DFT results

compound, space group, system, functional, remark, result
CsPtH₂, "Cmcm, No. 63", using the FrPtH₂ cell parameters, DFT-HSE06, without LO-TO splitting, highest phonon wavenumber at q = 0 (without LO–TO splitting) 1596 1/cm
cobalt distannide, "I4/mcm, No. 140", +2.4% [100] uniaxial strain, DFT-PBEsol, -, electronic density of states near the Fermi level (within about 0.2 eV) 0.481 states/eV per atom; strain energy 6.019 meV per atom; applied uniaxial stress (σ > 0 for tension) 4.529 GPa